According to r²SCAN+D3(BJ), niobium incorporated on the scandium sublattice in wolframite-type scandium tantalate (space group P2/c) (substitution level 1/4) has a net spin moment of the cell of 2 μB and a largest spin moment on one atom of 1.031 μB.
According to r²SCAN+rVV10, SnTiO3 (010) (space group P21/m) (d_slab = 5.6 Å) has a surface energy of 0.9 J/m2.
According to r²SCAN+SOC, a neutral platinum-on-tantalum antisite in Ta2RuPt (space group I4/mmm) (relative to the pure elements, supercell of 32 atoms) (remark: doubtful: it includes the strain energy of another functional's geometry) has a formation energy of -0.4 eV.
At the MACE-MPA-0 (machine-learned potential) level, V3WB8 (space group P6/mmm) shows a shear modulus (Hill average) of 235.4 GPa, a Young's modulus (Hill average) of 568.3 GPa, an elastic constant C11 of 684.1 GPa, an elastic constant C12 of 155.1 GPa, an elastic constant C13 of 186.4 GPa and an elastic constant C33 of 506.6 GPa.